## orthorhombic Ba-Mg-Ag compound BaMgAg(001) (space group Pnma), film 9.0 angstroms in thickness
rev-vdW-DF2 results
work function Φ: 2.36 eV